Calculated properties

With rVV10, we obtain for Hf3Se4Te2 [C2/m] (under biaxial strain of -4.5% in the (100) plane, other dimensions fixed) a lowest zone-centre optic mode frequency (negative when imaginary) of 54.56 cm-1.
Calculations on MnPd2Sn [Fm-3m] with DFT (PBEsol) yield a lowest zone-centre optic mode frequency (negative when imaginary) of 106.7 cm-1.
Calculations on Be3HgTe4 [P-43m] (-3% biaxial strain in the (110) plane) with DFT-LDA yield a lowest zone-centre optic mode frequency (negative when imaginary) of 49.73 cm-1.
With PET-OMat-S (machine-learned potential), we obtain for the Cd-Ga compound Cd3Ga2 [P-3m1] a lowest zone-centre optic mode frequency (negative when imaginary) of 45.76 cm-1.
Calculations on AgCd2InS4 [I-42m] (at 3 GPa) with HSE06 hybrid DFT yield a lowest zone-centre optic mode frequency (negative when imaginary) of 41.08 cm-1.
With r2SCAN meta-GGA, we obtain for TiPd2Zn3 [P4mm] a lowest zone-centre optic mode frequency (negative when imaginary) of 89.37 cm-1.
With DFT (PBEsol), we obtain for hafnium(IV) oxide [Pca2_1] (biaxially strained by -1% in the (100) plane) a lowest zone-centre optic mode frequency (negative when imaginary) of 125.1 cm-1, an isotropic average of the lattice thermal conductivity tensor at 300 K of 12.89 W m-1 K-1 and a directionally averaged lattice thermal conductivity at 300 K without isotope scattering of 12.94 W m-1 K-1. Experiment gives unstrained HfO2 (phase not stated) a thermal conductivity of 1.14 W/(m K) (298 to 698 K).
Calculations on lithium mercury bromide (LiHgBr3) [C2/m] with CHGNet 0.3.0+D3(BJ) (machine-learned potential) yield a lowest zone-centre optic mode frequency (negative when imaginary) of 14.16 cm-1.
Calculations on tantalum molybdenum nitride (Ta2Mo3N5) [P-6m2] with DFT (PBEsol) yield a lowest zone-centre optic mode frequency (negative when imaginary) of 71.81 cm-1, a phonon-limited in-plane resistivity ρab at 300 K of 36.86 μΩ·cm, a phonon-induced electrical resistivity in the c direction at 300 K of 38.69 μΩ·cm, a λe-ph of 0.929 and an electron mean free path at 300 K of 3.126 nm.
With DFT (PBEsol), we obtain for MgHg2SeTe2 [P3m1] a lowest zone-centre optic mode frequency (negative when imaginary) of 20.73 cm-1, an isotropic average of the lattice thermal conductivity tensor at 300 K of 1.145 W m-1 K-1, a phonon thermal conductivity perpendicular to the c-axis at 300 K of 1.262 W m-1 K-1, a κL,c(300 K) of 0.911 W m-1 K-1 and a directionally averaged lattice thermal conductivity at 300 K without isotope scattering of 1.149 W m-1 K-1.
Calculations on ordered InAs0.25P0.25Sb0.5 [I-4] with r2SCAN meta-GGA yield a lowest zone-centre optic mode frequency (negative when imaginary) of 48.32 cm-1.
With r2SCAN meta-GGA, we obtain for molybdenum bismuth arsenide (MoBiAs) [Cmc2_1] a lowest zone-centre optic mode frequency (negative when imaginary) of 59.40 cm-1.
With PET-OMAD-S (machine-learned potential), we obtain for the Mg-Nb-Ni compound MgNb2Ni3 [P4/mmm] (biaxially strained by -0.8% in the (001) plane) a lowest zone-centre optic mode frequency (negative when imaginary) of 88.61 cm-1.
With r2SCAN meta-GGA, we obtain for potassium lead antimonide (K2PbSb2) [Ibam] a lowest zone-centre optic mode frequency (negative when imaginary) of 32.74 cm-1.
Calculations on ordered In0.25Ga0.5Al0.25As [Amm2] with HSE06 hybrid DFT yield a lowest zone-centre optic mode frequency (negative when imaginary) of 52.13 cm-1.
Calculations on gold silver chloride (AuAgCl6) [R-3] with N12 yield a lowest zone-centre optic mode frequency (negative when imaginary) of 63.72 cm-1.
With DFT (PBEsol), we obtain for the Ca-Mg-In compound CaMg6In2 [P4/mmm] a lowest zone-centre optic mode frequency (negative when imaginary) of 55.43 cm-1.
Calculations on ordered GaP0.4As0.4Sb0.2 [R3m] (biaxially strained by +0.5% in the (10-10) plane) with DFT (PBEsol) yield a lowest zone-centre optic mode frequency (negative when imaginary) of 38.04 cm-1.
Calculations on ZrV2C [Cmcm] with DFT (PBEsol) yield a lowest zone-centre optic mode frequency (negative when imaginary) of 155.2 cm-1, a λe-ph of 0.332 and an electron mean free path at 300 K of 4.492 nm.
Calculations on POFCl2 [P21/c] with r2SCAN+D3(BJ) yield a lowest zone-centre optic mode frequency (negative when imaginary) of 26.38 cm-1.
With DFT (PBEsol), we obtain for cesium cadmium arsenide (CsCd4As3) [P4/mmm] a lowest zone-centre optic mode frequency (negative when imaginary) of 23.26 cm-1, an isotropic average of the lattice thermal conductivity tensor at 300 K of 0.851 W m-1 K-1, a phonon thermal conductivity perpendicular to the c-axis at 300 K of 1.081 W m-1 K-1, a κL,c(300 K) of 0.392 W m-1 K-1 and a directionally averaged lattice thermal conductivity at 300 K without isotope scattering of 0.853 W m-1 K-1.
With DFT (PBEsol), we obtain for HgAsP [P3m1] a lowest zone-centre optic mode frequency (negative when imaginary) of 11.03 cm-1.
With HSE06 hybrid DFT, we obtain for ordered Ga0.5Al0.5P0.25Sb0.5As0.25 [C2] a lowest zone-centre optic mode frequency (negative when imaginary) of 77.81 cm-1.
With r2SCAN+D3(BJ), we obtain for ThOHBr [R-3m] (with the lattice vectors of ThOHCl) a lowest zone-centre optic mode frequency (negative when imaginary) of 66.49 cm-1.
Calculations on the Ta-Pd compound TaPd [P4/nmm] (biaxially strained by +3% in the (001) plane) with HSE06 hybrid DFT yield a lowest zone-centre optic mode frequency (negative when imaginary) of 132.7 cm-1.
With rVV10, we obtain for silicon(IV) fluoride [I-43m] (at a pressure of 4 GPa) a lowest zone-centre optic mode frequency (negative when imaginary) of 182.3 cm-1.
With HSE06 hybrid DFT, we obtain for manganese cobalt germanide (Mn2CoGe) [F-43m] (under biaxial strain of -3% in the (001) plane, other dimensions fixed) (remark: doubtful: the run may have ended in a false, metastable or unconverged electronic or spin state) a lowest zone-centre optic mode frequency (negative when imaginary) of 176.3 cm-1.
Calculations on GaB2P2Sb [P3m1] with BEEF-vdW yield a lowest zone-centre optic mode frequency (negative when imaginary) of 82.07 cm-1.
With HSE06 hybrid DFT, we obtain for ZnAl4Sb4S [R3m] (+2.25% [0001]/[1-100] shear strain) a lowest zone-centre optic mode frequency (negative when imaginary) of 38.64 cm-1.
With PET-MAD-S 1.6 (machine-learned potential), we obtain for the Nb-Cu compound NbCu [Pmmn] (remark: doubtful: it relaxed to a cell whose proportions differ from the given one's by over 8%) a lowest zone-centre optic mode frequency (negative when imaginary) of 120.0 cm-1.
Calculations on lithium calcium borate [P-1] with r2SCAN meta-GGA yield a lowest zone-centre optic mode frequency (negative when imaginary) of 109.0 cm-1, an ε∞ (isotropic average) of 2.739 and a static refractive index n(0) averaged over directions of 1.655.
With DFT (PBEsol), we obtain for the Ba-Ca-Au compound Ba3CaAu [Pm-3m] a lowest zone-centre optic mode frequency (negative when imaginary) of 44.07 cm-1, a λe-ph of 0.210 and an electron mean free path at 300 K of 8.695 nm.